reduced-density amorphous InGaZnO4 (ρ = 4.75 g cm⁻³), hydroxyl's O at interstitial H (charge +1) by r2SCAN with half a core hole (remark: such values missed their lab check; a learned potential made the glass; some sites aren't minima in HSE06; some sites include a lasting rearrangement of the glass) → photon energy at which the O K-edge cross-section first reaches 0.25 Mb, averaged over the 3 sites bonded to 2 In and 1 Ga (1 eV broadening, calibrated to the measured ZnO peak) 533.69 eV, arithmetic mean of the oxygen K-edge onsets of the 3 sites whose bonding environment is 3 In (defined at 0.25 Mb, 1 eV spectral broadening, energy axis calibrated with the measured ZnO peak) 533.33 eV, photon energy at which the O K-edge cross-section first reaches 0.25 Mb, averaged over the 3 sites bonded to 1 In and 1 Ga (1 eV broadening, calibrated to the measured ZnO peak) 534.11 eV, mean O K-edge absorption onset over the 4 sites bonded to 1 In, 1 Ga and 1 Zn (cross-section threshold 0.25 Mb, 1 eV broadening, calibrated to the measured ZnO peak) 533.82 eV, photon energy at which the O K-edge cross-section first reaches 0.25 Mb, averaged over the 7 sites bonded to 1 In and 2 Zn (1 eV broadening, calibrated to the measured ZnO peak) 533.51 eV